Calculated properties

Co3Sn3Ge3IrTe6 (R-3) by HSE06 hybrid DFT -> calculated VBM–CBM gap 1.1 eV
MgGa2As2Te2S2 (R-3m) by r2SCAN+rVV10 -> calculated VBM–CBM gap 0.0 eV
Cs2LuGaO4 (Cc) by r2SCAN meta-GGA -> calculated VBM–CBM gap 3.6 eV
TlBaMg3V3O12 (C2/c) by an optimally tuned hybrid with spin-orbit coupling -> calculated VBM–CBM gap 4.7 eV
SrPb2 (Pnma) by r2SCAN meta-GGA (remark: without spin-orbit coupling) -> calculated VBM–CBM gap 0.0 eV
Ga3GeCN3 (Pmn21) by evGW0 -> calculated VBM–CBM gap 3.4 eV
MgIn4Se6 (P-3m1) by HSE06+D3 -> calculated VBM–CBM gap 1.3 eV
mercury telluride (HgTe5) (P3221) by HSE06 hybrid DFT -> calculated VBM–CBM gap 1.3 eV
PHF4 (tetrafluorophosphorane) (P21/c) by HSE06 hybrid DFT -> calculated VBM–CBM gap 9.6 eV
MgSnAs8 (C2221) by r2SCAN+rVV10 -> calculated VBM–CBM gap 0.0 eV
scandium hafnium carbide (ScHf3C4) (R-3m) by r2SCAN meta-GGA -> calculated VBM–CBM gap 0.0 eV
scandium titanium nitride (Sc15Ti16N32) (P-4m2) by r2SCAN meta-GGA -> calculated VBM–CBM gap 0.0 eV